First-principles data

the third transition state in the aqueous oxidation of the Ge-Si bond of GeHF2-SiH3 (a cluster model of SiGe) by H2O2, 3 further explicit waters, etchant at 1 mol/L, multistep oxidation; at this point: Ge-O forms, O-O breaks and 2 H transfers by ωB97M-V/SMD//B3LYP-D4 → Ge-Si Wiberg bond order (bond to the leaving group) 0.22, intrinsic atomic orbital charge on the central Ge 0.78 e, intrinsic atomic orbital charge on the leaving Si 0.92 e, Ge-O Wiberg bond order (forming bond) 0.19
abstraction reaction Co(TMEDA)Cl2 + O -> Co(CH3N(CH2)CH2CH2N(CH3)CH3)Cl2 + OH (gas phase), tmeda: tetramethylethylenediamine by PW6B95-D3(BJ)//ωB97X-D3(BJ) (remark: the same calculation in ωB97M-V missed its lab check on activation energies; the saddle lies below the separated products; a far lower saddle may exist) → activation enthalpy at 298 K (from separated reactants, quartet path) -77.5 kJ/mol
isolated S atom on unsupported graphene containing an SW(55-77) defect, at the maximum of the minimum-energy path through the sheet by rev-vdW-DF2 on r2SCAN+rVV10 geometries (remark: bonds of the sheet break open; the atom heals the defect) → size of the largest atomic moment that opposes the main one (in its PAW sphere) 0.34 μB, size of the largest atomic moment (in its PAW sphere) 0.44 μB
tetragonal barium metatitanate, Br at the O position (Br_O), Wyckoff 1b site, 2-fold coordinated by Ti, mean neighbour distance 2.05 Å by HSE (remark: the perfect host is probably unstable at 0 K; this method missed its lab check on levels) → zero phonon line (hole capture at charge 0) 3.20 eV, relaxation energy (hole capture at charge 0) 0.75 eV, mean phonon energy (hole capture at charge 0) 80 meV, lower bound on the Huang Rhys factor (hole capture at charge 0) 9.3, classical barrier to nonradiative capture (hole capture at charge 0) 2.01 eV, emission peak if radiative (hole capture at charge 0) 2.45 eV
amorphous In-Ga-Zn oxide (In:Ga:Zn = 2:3:1), In atom (bonded to 6 O at 2.10 to 2.30 Å), defect-free, quenched sample 5 by HSE06 on r2SCAN geometries (remark: such values missed their lab check, which had only other elements; a learned potential made the glass) → quadrupole coupling C_Q of ¹¹⁵In 237 MHz
HfZrO4 (hafnium zirconate) (space group Cmmm, orthorhombic), Au in an interstitial position (Au_i) by G0W0@r2SCAN + r2SCAN relaxation energies (remark: a lower state may be missing; spin-orbit coupling matters here, and is left out; less sure for a partly filled d or f shell; the carriers may be the host's own; the host's gap may be too narrow; not converged with the cell's size; not checked against measurements) → transition level above valence band (+3/+1) 1.71 eV, transition level above valence band (+1/-1) 3.87 eV
dissociation of adsorbed AlH(CH3)2 into adsorbed AlH(CH3) and CH3 on Al-terminated Al3Ti(110) with 15.0 preadsorbed F atoms per nm², surface cell area 1.4 nm² by harmonic transition-state theory on optB88-vdW//rev-vdW-DF2 (remark: the same calculation in rev-vdW-DF2 missed its lab check on clean surfaces' barriers; the surface itself rearranges; an adsorbed state may be short-lived; the layer has a lower arrangement that the search missed; the barrier may be too high, as the path starts above the reactants' lowest state; the saddle has no imaginary mode on a rigid slab; the layer rearranges into a higher form than its reference, and a lower one may exist; may include a further rebuilding of the surface; the saddle is mainly another motion than the bond's breaking) → log10 of the forward rate constant in s⁻¹ (200 °C) -5.2, log10 of the forward rate constant in s⁻¹ (300 °C) -2.1, log10 of the forward rate constant in s⁻¹ (400 °C) 0.0
an As dangling bond (backed by one Al, one Ga and one In) near the interface of Al2O3 on As-terminated In0.5Ga0.5As(001), 1.1 Å into the In0.5Ga0.5As from interface 1, the upper As-terminated (001) face of In0.5Ga0.5As against Al2O3, total charge 0, reaction: among the atoms of As-H + HF, a step that breaks As-H, Al-O and F-H and forms As-As, O-Al, O-Al, Al-O, Al-O and H-H by r²SCAN (remark: one path at one site in one model; a more direct path may be much lower; an end point may not be fully relaxed; may include a change elsewhere in the stack; not checked against measurements) → energy of the transition state relative to the neutral passivated site alone and HF in the gas 0.22 eV
an extra Pd atom in amorphous WN, relaxed from the largest voids, mean over sites by r²SCAN (remark: not checked against measurements; a learned potential made the glass; an estimate, as the glass settled further at some sites; the glass settled further at some sites) → solution energy (against bulk Pd) 0.96 eV
dissociation of adsorbed Si2H6 into adsorbed SiH3SiH2 and H on Cl-covered, Si-terminated tetragonal MoSi2(112) (4.8 Cl nm⁻²), surface cell area 1.24 nm² by harmonic transition-state theory on RPBE//rev-vdW-DF2 (remark: the surface itself rearranges; the layer rearranges into a higher form than its reference, and a lower one may exist; only an estimate, as no saddle converged; the reactant is unbound in this method, so this means little) → log10 of the forward rate constant in s⁻¹ (200 °C) 2.1, log10 of the forward rate constant in s⁻¹ (300 °C) 3.8, log10 of the forward rate constant in s⁻¹ (400 °C) 4.9
a-GaZnO (Ga:Zn = 5:1), Ga atom (bonded to 4 O; 2.63 Å from the defect) at an O vacancy (charge +2; the missing O was bonded to 3 Ga; nearest metals Ga at 1.9 Å, Ga at 2.6 Å, Ga at 2.8 Å, Ga at 3.0 Å and Ga at 3.0 Å) by HSE06 on r2SCAN geometries (remark: such values missed their lab check; a learned potential made the glass; includes a lasting rearrangement of the glass) → quadrupole coupling C_Q of ⁷¹Ga 25.7 MHz
wurtzite CdSe (P63mc) with Al on 6.25% of the Cd sites (1.1×10²¹ cm⁻³), periodic array of neutral dopants, at the undoped r2SCAN+rVV10 lattice, no spin-orbit coupling by TASK on r2SCAN geometries (remark: the same calculation in HSE06 missed its lab check) → computed change in the band gap (undoped host with as many electrons in jellium) -0.087 eV, rise of the absorption edge (undoped host with as many electrons in jellium) 1.340 eV, optical effective mass (undoped host with as many electrons in jellium) 0.468 m_e, unscreened plasma energy (undoped host with as many electrons in jellium) 1.80 eV